Calculated properties

Y2Pt4InGa3 in P-4m2, neutral Y antisite on the Ga site (Y_Ga) (8-fold site), 30-atom simulation cell
functional: r2SCAN meta-GGA
DOS near EF (about ±0.4 eV): 0.483 states/eV per atom

Ca5Ag4Zn, (101) film, about 7 Å thick ({510} on the underlying cubic axes), with Au for the outermost Ag
functional: N12
DOS near EF (about ±0.2 eV): 0.644 states/eV per atom